{"compound": "HfTiNbSi6", "space_group": "Imm2", "system": "(110) surface, 9.1 Å film", "method": "LDA", "density of states within about 0.2 eV of the Fermi level [states/eV per atom]": 0.547}
{"compound": "Ba2InO4", "space_group": "#139", "system": "(001)-oriented surface, film thickness 13.1 Å", "method": "mBEEF", "density of states within about 0.2 eV of the Fermi level [states/eV per atom]": 1.161}
{"compound": "AgInSn3", "space_group": "C2/m", "method": "r²SCAN+SOC", "density of states within about 0.2 eV of the Fermi level [states/eV per atom]": 0.442}
{"compound": "GeZr2", "system": "(100)-oriented film, approx. thickness 10 Å, Hf instead of the outermost Zr", "method": "HSE", "density of states within about 0.2 eV of the Fermi level [states/eV per atom]": 0.769}
{"compound": "Y4AuAl3", "space_group": "P4/mmm", "system": "(110) surface, 5.0 Å film", "method": "r²SCAN+SOC", "remark": "doubtful", "density of states within about 0.2 eV of the Fermi level [states/eV per atom]": 0.760}
{"compound": "Sc3S2", "space_group": "R-3m", "method": "LDA", "density of states within about 0.2 eV of the Fermi level [states/eV per atom]": 0.991}
{"compound": "Co2Pd3", "space_group": "#166", "system": "(10-11)-oriented surface, film thickness 9.2 Å", "method": "GGA-PBEsol", "density of states within about 0.2 eV of the Fermi level [states/eV per atom]": 1.324, "spin polarisation near the Fermi level [%]": -45.61, "largest spin moment on one atom [μB]": 1.984}
{"compound": "AuPdSb2", "space_group": "#164", "system": "(10-10)-oriented surface, film thickness 14.7 Å", "method": "HSE", "density of states within about 0.2 eV of the Fermi level [states/eV per atom]": 0.368}
{"compound": "HfAgZn", "system": "(100) film, about 8 Å thick (on the ordered crystal's own axes)", "method": "HSE", "density of states within about 0.2 eV of the Fermi level [states/eV per atom]": 0.529}
{"compound": "Ti3GaAl2", "space_group": "C2/m", "system": "(100) surface, 16.9 Å film", "method": "r²SCAN", "density of states within about 0.2 eV of the Fermi level [states/eV per atom]": 0.924}
{"compound": "Al2Rh3W", "space_group": "#123", "system": "(101)-oriented surface, film thickness 11.0 Å", "method": "HSE", "density of states within about 0.2 eV of the Fermi level [states/eV per atom]": 0.264}
{"compound": "Ni2P3V4", "system": "(010)-oriented film, ~10 Å thick ({10-10} of the parent hexagonal lattice), outermost V replaced by W", "method": "HSE", "density of states within about 0.2 eV of the Fermi level [states/eV per atom]": 0.361}
{"compound": "Co8Pt3", "space_group": "#12", "system": "(100)-oriented surface, film thickness 11.7 Å", "method": "r²SCAN+rVV10", "density of states within about 0.2 eV of the Fermi level [states/eV per atom]": 0.791, "spin polarisation near the Fermi level [%]": -69.05, "largest spin moment on one atom [μB]": 2.183}
{"compound": "GeLaRu", "space_group": "#129", "system": "(100)-oriented surface, film thickness 8.6 Å", "method": "r²SCAN", "density of states within about 0.2 eV of the Fermi level [states/eV per atom]": 0.559}
{"compound": "Pt3Zn2", "space_group": "R-3m", "system": "(10-11) surface, 9.7 Å film", "method": "BEEF-vdW", "density of states within about 0.2 eV of the Fermi level [states/eV per atom]": 0.582}
{"compound": "CSi3", "space_group": "#63", "method": "GGA-PBEsol", "density of states within about 0.2 eV of the Fermi level [states/eV per atom]": 0.192}
{"compound": "In3MgSr", "space_group": "#119", "system": "(100)-oriented surface, film thickness 7.0 Å", "method": "HSE", "remark": "doubtful", "density of states within about 0.2 eV of the Fermi level [states/eV per atom]": 0.549}
{"compound": "AsYZr", "space_group": "#139", "method": "HISS", "density of states within about 0.2 eV of the Fermi level [states/eV per atom]": 0.764}
{"compound": "C3Ta2V2", "space_group": "#12", "method": "r²SCAN+SOC", "density of states within about 0.2 eV of the Fermi level [states/eV per atom]": 0.491}
{"compound": "AuBiIn2Sn", "space_group": "#156", "system": "(11-20)-oriented surface, film thickness 9.0 Å", "method": "GGA-PBEsol", "remark": "doubtful", "density of states within about 0.2 eV of the Fermi level [states/eV per atom]": 0.431}
{"compound": "Sc5SnBi4", "space_group": "I4/m", "system": "(110) surface, 19.8 Å film", "method": "r²SCAN", "density of states within about 0.2 eV of the Fermi level [states/eV per atom]": 0.339}
{"compound": "S2Zr5", "space_group": "#15", "system": "(001)-oriented surface, film thickness 12.7 Å", "method": "r²SCAN+SOC", "density of states within about 0.2 eV of the Fermi level [states/eV per atom]": 0.765}
{"compound": "ZrTi2Se6", "space_group": "C2/m", "method": "rVV10", "density of states within about 0.2 eV of the Fermi level [states/eV per atom]": 0.230}
{"compound": "Mg5Zn4", "space_group": "#139", "system": "(100)-oriented surface, film thickness 8.7 Å", "method": "r²SCAN", "remark": "doubtful", "density of states within about 0.2 eV of the Fermi level [states/eV per atom]": 0.446}
{"compound": "RhNi3Si2", "space_group": "Pmc21", "system": "(010) surface, 13.8 Å film", "method": "LDA", "density of states within about 0.2 eV of the Fermi level [states/eV per atom]": 0.317}
{"compound": "AlBaCu2", "system": "(11-20)-oriented film, ~13 Å thick, indexed on the ordered crystal's axes, outermost Ba replaced by La", "method": "MGGAC", "density of states within about 0.2 eV of the Fermi level [states/eV per atom]": 0.667}
{"compound": "Ca4Pt3", "space_group": "R-3m", "system": "(10-11) surface, 12.4 Å film", "method": "GGA-PBEsol", "density of states within about 0.2 eV of the Fermi level [states/eV per atom]": 0.417}
{"compound": "Ge2NiPdPt2", "space_group": "#156", "system": "(11-20)-oriented surface, film thickness 8.0 Å", "method": "HSE", "density of states within about 0.2 eV of the Fermi level [states/eV per atom]": 0.385}
{"compound": "HfTiSe3Te", "space_group": "Pm", "method": "r²SCAN+D3(BJ)", "density of states within about 0.2 eV of the Fermi level [states/eV per atom]": 0.200}
{"compound": "La2Sb", "space_group": "#129", "system": "(101)-oriented surface, film thickness 12.3 Å", "method": "HSE03", "remark": "doubtful", "density of states within about 0.2 eV of the Fermi level [states/eV per atom]": 1.020}
{"compound": "V", "space_group": "Im-3m", "system": "(10-10) surface, 11.1 Å film", "method": "GGA-PBEsol", "density of states within about 0.2 eV of the Fermi level [states/eV per atom]": 1.688}
{"compound": "IrScTi", "space_group": "#189", "system": "(10-10)-oriented surface, film thickness 3.8 Å", "method": "r²SCAN+SOC", "density of states within about 0.2 eV of the Fermi level [states/eV per atom]": 0.904}